[r2SCAN-L] In3S4 (Fd-3m), -0.5% uniaxial strain along [001]: density of states N(E) averaged over approximately E_F ± 0.4 eV = 0.345 states/eV per atom
[LDA] FeBi2 (I4/mcm), spins up-up-down-down: density of states N(E) averaged over approximately E_F ± 0.4 eV = 1.072 states/eV per atom, maximum local spin moment = 2.316 μB
[MVS] USSe (Pnma) (remark: doubtful: the run may have ended in a false, metastable or unconverged electronic or spin state): density of states N(E) averaged over approximately E_F ± 0.4 eV = 0.278 states/eV per atom, spin polarization near the Fermi level = 81.52 %, maximum local spin moment = 2.105 μB
[rSCAN] Ca2PtRhSi2 (P2_1/m), +1.5% biaxial strain in the (001) plane: density of states N(E) averaged over approximately E_F ± 0.4 eV = 0.529 states/eV per atom
[AM05] Au6Si2O7 (P2/c): density of states N(E) averaged over approximately E_F ± 0.4 eV = 0.224 states/eV per atom
[PBEsol] Ti2TaMoCo12 (Fmm2), at 2.5 GPa: density of states N(E) averaged over approximately E_F ± 0.4 eV = 1.273 states/eV per atom, spin polarization near the Fermi level = -22.11 %, maximum local spin moment = 0.736 μB
[HSE06] Ni7Ge3Si (P-6m2): density of states N(E) averaged over approximately E_F ± 0.4 eV = 0.368 states/eV per atom
[r2SCAN+rVV10] CoCu11 (C2/m): density of states N(E) averaged over approximately E_F ± 0.4 eV = 0.333 states/eV per atom, spin polarization near the Fermi level = -15.62 %, maximum local spin moment = 1.876 μB
[rVV10] W3VS6Se2 (P3m1), at 2 GPa: density of states N(E) averaged over approximately E_F ± 0.4 eV = 0.146 states/eV per atom, spin polarization near the Fermi level = -26.52 %, maximum local spin moment = 0.696 μB
[r²SCAN] Ta7Co6 mu phase, +3% uniaxial strain along [0001]: density of states N(E) averaged over approximately E_F ± 0.4 eV = 1.054 states/eV per atom, strain energy = 12.71 meV per atom, applied uniaxial stress (σ > 0 for tension) = 9.481 GPa
[r²SCAN] PdAu (Imma) (remark: doubtful: the k-mesh, or the interpolation on it, may be too coarse): density of states N(E) averaged over approximately E_F ± 0.4 eV = 0.803 states/eV per atom
[PBEsol] Fe2Se3 (R-3), spins alternating (10-10) planes: density of states N(E) averaged over approximately E_F ± 0.4 eV = 1.045 states/eV per atom, maximum local spin moment = 1.555 μB, ΔE relative to the FM-initialized calculation = -2.33 meV per Fe atom
[r²SCAN] Cu2SnSeTe2 (Cmc21): density of states N(E) averaged over approximately E_F ± 0.4 eV = 0.249 states/eV per atom
[AM05] MoTi5ZrN7 (R3m): density of states N(E) averaged over approximately E_F ± 0.4 eV = 0.432 states/eV per atom
[SOGGA] HfZr2Pd4Ge2Si2 (Immm): density of states N(E) averaged over approximately E_F ± 0.4 eV = 0.353 states/eV per atom
[r²SCAN] Al3B5N5P3 (P3m1): density of states N(E) averaged over approximately E_F ± 0.4 eV = 0.280 states/eV per atom